Relaxed structures from a DFT study of interstitial O near the interface of SiO2 on Si0.75Ge0.25(001) strained to Si

They can include metastable forms and reference structures, such as a clean host or a free molecule. Learned potentials proposed many of the starting structures, and made any amorphous part.

A periodic cell (Ge20H6O70Si113), relaxed in r2SCAN:
209
Lattice="10.8886 0 0 0 10.8886 0 0.5327 0.1803 30.2467" pbc="T T T"
O 8.336 2.684 0.249
O 2.816 8.171 0.154
Si 1.658 7.082 0.606
Si 3.936 9.294 0.627
Si 1.268 1.247 0.734
Si 4.397 4.11 0.67
Si 7.443 7.339 0.738
Si 9.123 9.076 0.717
Si 7.245 1.556 0.768
Si 9.456 3.745 0.841
Si 2.792 5.389 1.855
Si 8.31 5.485 1.95
Si 0.073 8.171 1.949
Si 5.571 8.155 1.928
Si 2.813 10.883 1.972
Si 5.671 2.736 2.058
Si 8.269 10.809 2.077
Si 10.926 2.57 2.196
Si 4.204 1.355 3.314
Si 1.488 4.033 3.319
Si 4.188 6.73 3.253
Si 1.45 9.502 3.334
Si 6.991 4.104 3.389
Si 9.685 6.762 3.356
Si 6.836 9.501 3.39
Si 9.594 1.219 3.509
Si 2.841 8.108 4.64
Si 2.852 2.698 4.69
Ge 0.108 5.355 4.747
Ge 5.496 5.371 4.725
Si 8.268 8.124 4.688
Si 8.283 2.688 4.765
Ge 0.092 10.751 4.829
Ge 5.481 10.845 4.772
Ge 1.494 1.33 6.116
Si 4.156 3.994 6.147
Ge 1.506 6.765 6.116
Ge 6.905 6.76 6.101
Si 4.125 9.428 6.117
Ge 6.903 1.334 6.159
Si 9.632 3.989 6.155
Si 9.578 9.401 6.175
Si 10.979 2.639 7.521
Si 5.502 2.654 7.536
Si 8.242 5.342 7.476
Si 2.818 5.353 7.523
Si 5.502 8.092 7.485
Si 10.96 8.066 7.515
Si 2.799 10.793 7.492
Si 8.249 10.795 7.528
Si 9.577 6.693 8.834
Si 1.433 9.443 8.849
Si 4.146 1.253 8.854
Si 9.609 1.28 8.878
Si 1.452 3.974 8.875
Si 6.9 3.991 8.864
Si 4.161 6.733 8.873
Si 6.876 9.406 8.854
Si 2.831 2.624 10.223
Si 8.244 2.631 10.236
Ge 10.874 5.281 10.222
Si 2.785 8.099 10.214
Si 8.252 8.056 10.207
Ge 5.455 10.712 10.233
Ge 5.53 5.346 10.258
Ge 10.941 10.762 10.272
Ge 1.362 6.731 11.546
Ge 6.875 1.209 11.581
Ge 1.489 1.264 11.648
Si 4.166 3.953 11.621
Si 9.554 9.367 11.638
Si 9.536 3.951 11.694
Ge 6.933 6.726 11.69
Si 4.109 9.368 11.689
Si 2.744 5.359 12.851
Si 5.522 2.553 12.967
Si 10.946 2.6 12.987
Si 10.871 8.005 13.021
Si 8.173 10.681 12.987
Si 8.229 5.321 13.14
Si 5.496 8.034 13.063
Si 2.79 10.736 13.079
Si 9.586 1.148 14.238
Si 1.43 4.034 14.238
Si 4.097 6.594 14.285
Si 4.164 1.252 14.392
Si 6.863 3.853 14.396
Si 1.387 9.305 14.352
Si 9.582 6.702 14.539
Si 6.808 9.411 14.464
Ge 4.869 4.629 15.438
Si 3.079 2.988 15.52
Si 10.911 10.689 15.637
Si 8.398 2.567 15.654
Si 2.865 8.041 15.675
Ge 11.13 5.38 15.822
Si 8.191 8.114 15.871
Ge 5.559 10.91 15.892
O 1.111 0.826 16.315
Si 10.119 3.56 16.923
O 2.491 2.76 17.087
Si 4.004 9.535 17.067
Si 9.352 9.741 17.126
Si 7.28 1.2 17.157
Si 1.855 6.576 17.168
Si 1.005 2.08 17.339
Si 4.617 5.334 17.599
O 5.465 6.692 17.589
H 2.982 10.426 17.687
O 8.313 10.909 17.682
O 3.03 5.655 17.854
Ge 7.09 7.473 17.944
H 9.653 3.899 18.283
O 6.816 2.169 18.399
O 1.116 7.356 18.39
O 9.902 8.98 18.481
O 5.148 4.259 18.684
O 0.652 1.425 18.789
Si 5.366 8.827 18.798
Si 10.696 7.766 19.221
Si 6.454 3.498 19.253
O 7.709 4.543 19.319
O 9.753 6.441 19.338
Si 8.18 6.084 19.595
O 5.65 10.243 19.577
O 4.811 7.791 19.956
Si 11.115 1.428 20.351
O 9.507 1.375 20.69
O 6.047 3.045 20.74
O 11.164 8.315 20.667
O 0.817 2.807 20.921
O 0.838 10.948 20.999
Si 5.667 10.628 21.145
O 3.415 3.228 21.238
O 7.958 6.391 21.174
O 4.628 0.93 21.436
O 7.159 0.235 21.471
Si 4.801 2.521 21.628
Si 4.715 7.853 21.567
Si 11.034 9.616 21.624
O 1.728 5.183 21.668
Si 8.707 0.469 21.796
Si 1.928 3.561 21.806
O 9.452 9.918 21.837
O 3.186 7.493 21.95
O 5.195 9.339 22.019
O 5.656 6.76 22.288
Si 7.153 6.229 22.568
Si 2.439 6.247 22.66
O 7.141 4.678 23.048
O 0.823 9.3 23.045
O 5.215 2.813 23.159
O 8.762 1.155 23.258
O 1.68 2.993 23.295
O 3.552 5.373 23.449
O 1.39 6.826 23.733
O 7.808 7.14 23.725
H 2.152 3.36 24.049
Si 6.293 3.671 23.998
Si 0.751 8.219 24.242
O 10.128 7.9 24.649
Si 8.123 1.276 24.734
O 7.233 2.633 24.801
O 5.457 4.583 25.045
Si 3.973 5.217 24.991
Si 8.691 7.342 25.062
O 7.238 10.836 25.105
O 1.532 8.803 25.508
O 2.836 4.214 25.584
O 3.975 6.663 25.689
O 9.355 1.444 25.764
O 8.801 5.9 25.809
O 5.503 8.847 25.948
O 8.042 8.463 26.036
Si 6.922 9.626 26.158
H 2.908 10.791 26.243
O 0.77 2.713 26.357
Si 4.577 7.749 26.726
Si 2.232 9.586 26.733
Si 2.029 3.597 26.844
Si 10.179 2.263 26.878
O 9.383 3.641 27.218
Si 8.967 5.212 27.266
O 3.335 8.561 27.375
O 3.058 2.643 27.637
O 6.911 10.284 27.637
O 5.202 4.206 27.7
O 1.573 4.833 27.765
O 5.422 6.893 27.825
O 1.107 10.013 27.815
O 5.32 1.489 27.997
O 7.562 5.327 28.045
O 10.127 6.052 28.046
O 10.369 1.236 28.125
Si 4.514 2.855 28.294
Si 5.994 5.471 28.364
Si 6.121 0.28 28.73
Si 0.569 5.533 28.815
Si 11.002 10.794 28.821
O 9.885 9.754 29.388
O 1.393 6.729 29.514
O 5.1 10.205 29.542
H 7.689 7.289 29.55
O 7.198 0.972 29.7
O 4.381 3.129 29.883
O 10.967 4.42 29.874
H 2.326 2.353 29.976
O 5.764 5.367 29.974
O 0.897 0.329 30.165

A periodic cell (Ge20H6O70Si113, charge +1, net moment 1 μB), relaxed in r2SCAN:
209
Lattice="10.8886 0 0 0 10.8886 0 0.5327 0.1803 30.2467" pbc="T T T"
O 2.813 8.172 0.157
O 8.338 2.681 0.252
Si 1.654 7.082 0.592
Si 3.935 9.296 0.613
Si 1.262 1.241 0.715
Si 4.394 4.11 0.653
Si 7.437 7.334 0.724
Si 9.118 9.074 0.699
Si 7.244 1.554 0.755
Si 9.46 3.745 0.828
Si 2.792 5.39 1.853
Si 8.306 5.484 1.944
Si 0.066 8.174 1.944
Si 5.569 8.153 1.922
Si 2.811 10.884 1.965
Si 5.666 2.735 2.051
Si 8.271 10.806 2.074
Si 0.045 2.571 2.188
Si 4.185 6.732 3.241
Si 4.201 1.354 3.303
Si 1.488 4.034 3.311
Si 9.682 6.762 3.347
Si 1.448 9.503 3.319
Si 6.987 4.102 3.376
Si 6.835 9.5 3.38
Si 9.595 1.223 3.493
Si 2.837 8.108 4.642
Si 2.85 2.697 4.692
Ge 0.106 5.357 4.744
Ge 5.495 5.375 4.722
Si 8.266 8.123 4.69
Si 8.28 2.689 4.765
Ge 0.091 10.751 4.826
Ge 5.479 10.846 4.768
Ge 1.491 1.327 6.111
Si 4.158 3.996 6.138
Si 9.633 3.989 6.148
Ge 1.504 6.762 6.111
Ge 6.904 6.758 6.097
Si 4.126 9.429 6.109
Ge 6.901 1.331 6.152
Si 9.578 9.402 6.167
Si 10.977 2.639 7.525
Si 5.502 2.656 7.54
Si 8.243 5.341 7.481
Si 2.819 5.352 7.528
Si 5.5 8.092 7.49
Si 10.96 8.067 7.52
Si 2.8 10.791 7.497
Si 8.248 10.795 7.533
Si 9.577 6.695 8.833
Si 1.435 9.441 8.849
Si 4.146 1.254 8.852
Si 9.608 1.279 8.877
Si 1.453 3.972 8.873
Si 6.901 3.989 8.863
Si 4.161 6.732 8.873
Si 6.877 9.403 8.852
Si 2.83 2.622 10.232
Si 8.243 2.629 10.246
Ge 10.877 5.283 10.23
Si 2.785 8.096 10.226
Si 8.25 8.054 10.218
Ge 5.456 10.712 10.239
Ge 5.531 5.346 10.267
Ge 10.943 10.762 10.281
Ge 6.876 1.206 11.585
Si 4.168 3.951 11.625
Ge 1.362 6.729 11.554
Si 9.556 9.365 11.641
Ge 1.49 1.261 11.653
Si 9.538 3.953 11.697
Ge 6.933 6.722 11.697
Si 4.112 9.367 11.692
Si 2.747 5.356 12.864
Si 5.523 2.553 12.978
Si 10.946 2.599 12.996
Si 10.871 8.003 13.034
Si 8.173 10.678 12.997
Si 5.497 8.034 13.075
Si 2.791 10.734 13.088
Si 8.231 5.321 13.152
Si 9.586 1.148 14.243
Si 1.429 4.033 14.246
Si 4.099 6.594 14.294
Si 4.167 1.248 14.398
Si 6.866 3.851 14.404
Si 1.391 9.302 14.359
Si 6.812 9.409 14.474
Si 9.582 6.701 14.55
Ge 4.87 4.627 15.446
Si 3.079 2.985 15.528
Si 10.912 10.69 15.644
Si 8.402 2.566 15.665
Si 2.869 8.041 15.686
Ge 11.133 5.379 15.834
Si 8.192 8.113 15.886
Ge 5.562 10.91 15.901
O 1.113 0.835 16.303
Si 10.122 3.559 16.934
O 2.494 2.757 17.091
Si 4.005 9.538 17.074
Si 9.356 9.741 17.138
Si 7.283 1.201 17.169
Si 1.859 6.577 17.181
Si 1.009 2.076 17.347
Si 4.622 5.334 17.61
O 5.471 6.689 17.577
H 2.979 10.432 17.68
O 8.316 10.908 17.686
O 3.034 5.652 17.856
Ge 7.088 7.472 17.958
H 9.652 3.9 18.291
O 6.818 2.17 18.403
O 1.121 7.359 18.396
O 9.909 8.98 18.486
O 5.155 4.259 18.689
O 0.648 1.408 18.785
Si 5.368 8.837 18.808
Si 10.7 7.766 19.232
Si 6.459 3.499 19.264
O 7.716 4.542 19.318
O 9.757 6.44 19.334
Si 8.188 6.081 19.603
O 5.655 10.252 19.578
O 4.809 7.795 19.954
Si 11.119 1.425 20.354
O 9.511 1.377 20.691
O 6.053 3.046 20.747
O 11.166 8.314 20.676
O 0.828 2.809 20.902
O 0.842 10.947 21.002
O 3.422 3.236 21.233
O 7.966 6.39 21.179
Si 5.669 10.634 21.15
O 4.629 0.933 21.438
O 7.162 0.239 21.472
Si 4.802 2.525 21.633
Si 4.715 7.855 21.568
Si 11.035 9.617 21.632
O 1.73 5.186 21.66
Si 8.71 0.472 21.799
Si 1.932 3.564 21.796
O 9.453 9.921 21.839
O 3.186 7.496 21.947
O 5.198 9.341 22.017
O 5.659 6.761 22.28
Si 7.153 6.229 22.57
Si 2.439 6.248 22.656
O 7.14 4.681 23.051
O 0.822 9.301 23.054
O 5.214 2.816 23.164
O 8.765 1.159 23.259
O 1.678 2.991 23.282
O 3.555 5.376 23.443
O 1.392 6.825 23.732
O 7.806 7.145 23.725
H 2.155 3.353 24.036
Si 6.293 3.673 24.001
Si 0.752 8.215 24.244
Si 8.12 1.277 24.733
O 10.13 7.893 24.656
O 7.233 2.635 24.806
O 5.457 4.586 25.049
Si 3.973 5.219 24.985
Si 8.69 7.341 25.061
O 7.235 10.836 25.099
O 1.532 8.796 25.515
O 2.836 4.213 25.577
O 3.97 6.662 25.691
O 9.349 1.438 25.771
O 8.791 5.898 25.808
O 5.502 8.846 25.942
O 8.042 8.463 26.037
Si 6.922 9.624 26.148
H 2.906 10.793 26.24
O 0.765 2.712 26.351
Si 4.576 7.75 26.72
Si 2.235 9.585 26.73
Si 2.026 3.596 26.831
Si 10.176 2.263 26.874
O 9.382 3.64 27.224
Si 8.962 5.21 27.261
O 3.34 8.566 27.378
O 3.052 2.642 27.632
O 6.909 10.283 27.63
O 5.197 4.207 27.701
O 1.573 4.831 27.76
O 5.423 6.897 27.825
O 1.115 10.012 27.823
O 5.319 1.493 27.998
O 10.121 6.053 28.045
O 10.373 1.241 28.129
O 7.562 5.324 28.052
Si 4.507 2.856 28.285
Si 5.993 5.474 28.355
Si 6.12 0.279 28.716
Si 0.567 5.533 28.8
Si 11 10.793 28.812
O 9.878 9.751 29.377
O 1.39 6.73 29.507
H 7.681 7.284 29.539
O 5.1 10.207 29.538
O 7.197 0.966 29.696
H 2.316 2.336 29.947
O 4.369 3.129 29.879
O 10.971 4.426 29.872
O 5.76 5.37 29.97
O 0.877 0.317 30.176

A periodic cell (Ge20H6O70Si113, charge -1, net moment 1 μB), relaxed in r2SCAN:
209
Lattice="10.8886 0 0 0 10.8886 0 0.5327 0.1803 30.2467" pbc="T T T"
O 2.817 8.2 0.139
O 8.327 2.711 0.242
Si 4.412 4.122 0.628
Si 1.658 7.107 0.586
Si 3.942 9.322 0.613
Si 1.282 1.289 0.706
Si 9.148 9.11 0.743
Si 7.25 1.565 0.754
Si 9.438 3.784 0.833
Si 7.458 7.382 0.759
Si 2.816 5.419 1.836
Si 5.582 8.207 1.937
Si 2.828 0.04 1.959
Si 5.685 2.772 2.047
Si 8.321 5.526 1.97
Si 0.101 8.205 1.963
Si 8.292 10.854 2.092
Si 0.045 2.613 2.174
Si 4.217 1.404 3.318
Si 1.504 4.076 3.312
Si 4.205 6.777 3.256
Si 1.475 9.555 3.341
Si 6.999 4.149 3.4
Si 9.704 6.808 3.374
Si 6.853 9.554 3.405
Si 9.614 1.281 3.519
Si 2.877 2.761 4.703
Ge 5.53 5.445 4.746
Si 2.873 8.171 4.656
Si 8.299 8.189 4.708
Si 8.312 2.755 4.785
Ge 0.144 5.412 4.76
Ge 0.126 10.822 4.84
Ge 5.51 10.914 4.788
Ge 1.524 1.398 6.148
Ge 1.538 6.832 6.137
Ge 6.946 6.84 6.143
Si 4.158 9.501 6.142
Ge 6.931 1.408 6.184
Si 4.186 4.073 6.159
Si 9.666 4.06 6.182
Si 9.611 9.476 6.193
Si 8.303 5.431 7.522
Si 5.548 8.193 7.531
Si 11.002 8.151 7.539
Si 2.847 10.875 7.532
Si 11.019 2.724 7.56
Si 5.543 2.753 7.557
Si 2.867 5.438 7.552
Si 8.294 10.881 7.556
Si 4.187 1.371 8.887
Si 9.644 1.368 8.921
Si 1.508 4.062 8.913
Si 6.946 4.086 8.899
Si 4.21 6.825 8.91
Si 9.646 6.789 8.892
Si 1.479 9.519 8.887
Si 6.918 9.527 8.91
Si 8.296 8.157 10.245
Si 2.882 2.728 10.289
Si 8.295 2.744 10.285
Ge 5.582 5.444 10.301
Ge 10.986 5.396 10.288
Si 2.853 8.199 10.266
Ge 5.525 10.895 10.293
Ge 11 10.857 10.307
Ge 1.538 1.355 11.709
Ge 6.905 1.412 11.707
Si 4.228 4.066 11.696
Si 9.624 4.057 11.722
Ge 1.508 6.803 11.661
Ge 6.979 6.828 11.736
Si 4.166 9.535 11.703
Si 9.602 9.474 11.666
Si 11.014 2.71 13.047
Si 2.909 5.45 13.04
Si 10.942 8.098 13.026
Si 8.232 10.825 13.009
Si 5.555 8.221 13.052
Si 5.556 2.78 13.158
Si 8.313 5.415 13.154
Si 2.866 10.867 13.159
Si 9.606 1.29 14.291
Si 1.537 4.087 14.348
Si 4.253 6.847 14.409
Si 1.429 9.393 14.366
Si 4.224 1.398 14.537
Si 9.654 6.801 14.526
Si 6.882 9.547 14.462
Si 6.941 4.118 14.573
Si 10.916 10.75 15.617
Si 8.369 2.645 15.753
Si 3.051 3.007 15.776
Ge 11.126 5.412 15.825
Si 2.828 8.118 15.764
Si 8.264 8.217 15.821
Ge 5.649 5.657 15.926
Ge 5.624 10.979 15.953
O 1.124 0.869 16.307
Si 10.11 3.615 16.972
Si 3.988 9.647 17.078
Si 9.423 9.751 17.112
Si 1.861 6.502 17.199
Si 7.329 1.21 17.293
O 2.378 2.733 17.28
Si 0.893 2.054 17.393
Ge 6.932 7.154 17.507
O 8.395 10.898 17.68
Si 4.494 4.827 17.788
O 2.982 5.472 17.819
H 3.034 10.543 17.787
O 4.979 3.244 17.853
H 9.765 3.986 18.353
O 10.022 8.96 18.42
O 1.108 7.19 18.464
O 6.959 2.03 18.613
Si 5.354 8.613 18.607
O 0.469 1.309 18.772
Si 6.216 3.524 19.049
O 7.694 4.366 19.084
O 5.366 5.145 19.117
O 9.584 6.404 19.165
Si 10.622 7.648 19.172
Si 8.004 5.939 19.335
O 5.984 9.88 19.466
O 4.606 7.692 19.738
Si 10.951 1.265 20.333
O 5.797 3.092 20.566
O 9.354 1.179 20.654
O 11.027 8.125 20.669
O 7.752 6.286 20.927
O 0.706 10.78 20.937
O 4.608 0.777 21.023
O 0.624 2.627 20.968
Si 5.65 10.438 20.957
O 3.217 2.962 21.227
Si 4.691 2.348 21.425
Si 4.546 7.717 21.352
O 1.592 4.997 21.632
Si 10.922 9.451 21.586
O 7.036 10.963 21.583
Si 8.604 0.291 21.793
Si 1.769 3.374 21.81
O 3.029 7.323 21.763
O 4.985 9.217 21.809
O 9.342 9.737 21.831
O 5.509 6.681 22.126
Si 6.995 6.098 22.34
Si 2.328 6.104 22.552
O 6.961 4.549 22.837
O 5.167 2.534 22.977
O 0.762 9.184 23
O 8.78 0.995 23.239
O 1.528 2.883 23.331
O 3.471 5.27 23.346
O 7.681 6.949 23.556
O 1.329 6.706 23.67
Si 6.181 3.496 23.79
H 2.014 3.294 24.052
Si 0.637 8.076 24.163
O 9.99 7.754 24.457
O 7.195 2.558 24.636
Si 8.103 1.221 24.678
O 5.34 4.357 24.885
Si 3.932 5.133 24.873
Si 8.552 7.214 24.887
O 7.212 10.804 25.107
O 1.317 8.63 25.508
O 2.756 4.233 25.555
O 4.064 6.588 25.553
O 9.319 1.459 25.724
O 8.712 5.819 25.721
O 7.923 8.354 25.87
O 5.42 8.867 25.948
Si 6.882 9.572 26.116
H 2.805 10.606 26.058
O 0.755 2.71 26.39
Si 4.537 7.686 26.642
Si 2.121 9.447 26.642
Si 2.033 3.587 26.843
Si 10.146 2.252 26.851
O 9.345 3.626 27.204
Si 8.96 5.206 27.197
O 3.228 8.414 27.267
O 3.113 2.634 27.575
O 5.28 4.179 27.647
O 6.935 10.21 27.618
O 1.627 4.799 27.823
O 5.392 6.867 27.764
O 1.084 9.978 27.772
O 10.176 6.044 27.903
O 5.373 1.467 27.962
O 7.596 5.387 28.043
O 10.332 1.205 28.085
Si 4.568 2.84 28.241
Si 6.015 5.474 28.32
Si 6.161 0.247 28.698
Si 0.567 5.553 28.776
Si 11.013 10.791 28.787
O 9.912 9.768 29.411
O 1.365 6.759 29.501
O 5.113 10.202 29.516
H 7.712 7.328 29.569
O 7.225 0.945 29.689
O 4.427 3.132 29.831
O 10.901 4.483 29.845
O 5.766 5.384 29.928
H 2.351 2.427 29.982
O 0.956 0.373 30.088

A periodic cell (Ge20H6O70Si113, charge -2), relaxed in r2SCAN:
209
Lattice="10.8886 0 0 0 10.8886 0 0.5327 0.1803 30.2467" pbc="T T T"
O 2.835 8.213 0.128
O 8.347 2.726 0.23
Si 1.683 7.125 0.618
Si 1.318 1.302 0.739
Si 4.422 4.131 0.67
Si 3.95 9.326 0.651
Si 7.273 1.592 0.785
Si 7.483 7.397 0.785
Si 9.163 9.12 0.762
Si 9.46 3.783 0.857
Si 2.828 5.429 1.859
Si 5.594 8.216 1.949
Si 2.848 0.042 1.987
Si 8.347 5.529 1.976
Si 0.108 8.219 1.978
Si 5.703 2.787 2.074
Si 8.305 10.858 2.102
Si 0.057 2.608 2.189
Si 4.23 1.416 3.331
Si 1.521 4.069 3.318
Si 4.215 6.796 3.267
Si 7.028 4.165 3.412
Si 9.715 6.82 3.382
Si 1.49 9.557 3.357
Si 6.871 9.554 3.413
Si 9.614 1.291 3.534
Si 2.886 2.761 4.7
Ge 5.538 5.451 4.746
Si 2.88 8.173 4.653
Si 8.31 8.191 4.692
Si 8.315 2.765 4.784
Ge 0.139 5.398 4.755
Ge 0.125 10.82 4.843
Ge 5.509 10.902 4.787
Ge 1.543 6.827 6.129
Si 4.154 9.492 6.146
Ge 1.529 1.401 6.154
Ge 6.932 1.411 6.177
Si 4.192 4.07 6.15
Si 9.661 4.054 6.191
Ge 6.962 6.852 6.15
Si 9.608 9.469 6.186
Si 5.532 2.749 7.541
Si 2.864 5.415 7.527
Si 8.3 5.417 7.521
Si 10.989 8.138 7.515
Si 5.534 8.184 7.525
Si 2.841 10.854 7.524
Si 8.286 10.867 7.531
Si 11.003 2.716 7.555
Si 4.17 1.373 8.861
Si 9.616 1.362 8.897
Si 1.507 4.052 8.89
Si 6.942 4.067 8.884
Si 4.194 6.803 8.883
Si 9.64 6.788 8.877
Si 1.474 9.487 8.866
Si 6.915 9.521 8.887
Si 8.279 8.144 10.207
Si 2.834 8.151 10.231
Si 2.862 2.716 10.259
Si 8.275 2.728 10.269
Ge 5.548 5.407 10.28
Ge 10.986 5.385 10.267
Ge 10.96 10.824 10.262
Ge 5.505 10.894 10.256
Ge 1.5 1.339 11.649
Si 9.57 9.447 11.64
Si 4.144 9.503 11.627
Ge 6.863 1.417 11.704
Si 4.192 4.032 11.692
Si 9.616 4.045 11.687
Ge 1.516 6.769 11.682
Ge 6.961 6.811 11.687
Si 10.992 2.693 13.003
Si 10.903 8.074 12.992
Si 5.529 8.21 12.978
Si 2.806 10.791 13.04
Si 8.192 10.796 12.96
Si 2.899 5.386 13.078
Si 8.293 5.396 13.091
Si 5.474 2.746 13.173
Si 9.56 1.275 14.213
Si 1.376 9.395 14.31
Si 4.106 1.26 14.449
Si 1.5 4.01 14.377
Si 4.258 6.873 14.376
Si 6.862 9.504 14.414
Si 6.912 4.145 14.519
Si 9.618 6.781 14.48
Si 10.859 10.761 15.551
Si 8.335 2.649 15.654
Si 2.787 8.136 15.684
Si 2.871 2.711 15.82
Ge 11.064 5.388 15.796
Si 8.31 8.261 15.784
Ge 5.841 5.88 15.893
Ge 5.549 10.896 15.88
O 1.024 0.937 16.244
O 4.206 3.551 16.236
Si 10.009 3.622 16.96
Si 7.252 1.198 17.116
Si 1.797 6.55 17.094
Si 3.944 9.584 17.084
Si 9.405 9.815 17.092
Si 4.377 4.791 17.264
Si 0.742 2.027 17.421
O 2.252 2.632 17.391
Ge 7.023 7.279 17.544
O 2.979 5.547 17.648
O 8.322 10.941 17.658
H 3.014 10.502 17.805
H 9.573 3.99 18.318
O 6.747 2.119 18.384
O 1.108 7.244 18.407
O 9.984 9.011 18.42
O 5.062 4.234 18.626
Si 5.356 8.6 18.615
O 11.189 1.211 18.755
Si 6.369 3.471 19.186
O 9.632 6.454 19.234
Si 10.653 7.722 19.151
O 7.622 4.506 19.269
Si 8.048 6.08 19.423
O 5.89 9.917 19.474
O 4.785 7.562 19.776
Si 10.947 1.275 20.343
O 11.088 8.196 20.642
O 9.363 1.237 20.744
O 5.958 3.029 20.676
O 0.733 2.64 20.856
O 7.795 6.406 21.019
Si 5.649 10.432 20.988
O 0.733 10.829 20.985
O 4.637 0.793 21.127
O 3.326 3.031 21.23
Si 4.597 7.684 21.38
Si 4.758 2.361 21.513
O 1.627 5.001 21.62
Si 10.965 9.482 21.607
O 7.065 10.927 21.567
O 3.066 7.304 21.742
Si 8.617 0.297 21.847
Si 1.836 3.383 21.765
O 4.991 9.199 21.821
O 9.384 9.759 21.864
O 5.533 6.662 22.204
Si 7.045 6.149 22.434
Si 2.349 6.105 22.557
O 7.035 4.585 22.889
O 0.809 9.197 23.011
O 5.213 2.584 23.054
O 8.744 1.003 23.288
O 1.57 2.844 23.264
O 3.481 5.279 23.365
O 1.333 6.716 23.646
O 7.693 7.013 23.642
Si 6.235 3.552 23.863
H 2.013 3.248 24.018
Si 0.675 8.092 24.18
O 10.023 7.792 24.477
Si 8.108 1.24 24.748
O 7.23 2.602 24.707
O 5.378 4.44 24.911
Si 3.937 5.16 24.903
Si 8.597 7.262 24.963
O 7.202 10.833 25.157
O 1.383 8.626 25.51
O 2.779 4.226 25.555
O 4.04 6.621 25.568
O 9.346 1.464 25.758
O 8.756 5.855 25.76
O 7.985 8.413 25.933
O 5.462 8.855 25.959
H 2.831 10.622 26.055
Si 6.9 9.596 26.177
O 0.775 2.724 26.382
Si 4.555 7.698 26.67
Si 2.151 9.471 26.66
Si 10.177 2.269 26.885
Si 2.048 3.601 26.861
O 9.372 3.644 27.207
Si 8.986 5.224 27.241
O 3.263 8.45 27.291
O 3.123 2.65 27.592
O 5.288 4.185 27.657
O 1.087 10.002 27.75
O 6.937 10.23 27.665
O 1.629 4.827 27.808
O 5.409 6.86 27.766
O 10.194 6.064 27.941
O 5.374 1.475 27.973
O 7.604 5.386 28.047
O 10.371 1.23 28.111
Si 4.577 2.85 28.273
Si 6.026 5.471 28.35
Si 6.159 0.272 28.749
Si 0.592 5.564 28.813
Si 11.046 10.805 28.813
O 9.943 9.788 29.419
O 1.403 6.765 29.516
O 5.111 10.223 29.544
H 7.721 7.335 29.597
O 7.228 0.988 29.708
O 4.442 3.147 29.852
O 10.928 4.473 29.85
O 5.777 5.386 29.946
H 2.37 2.453 30.018
O 1.028 0.38 30.077
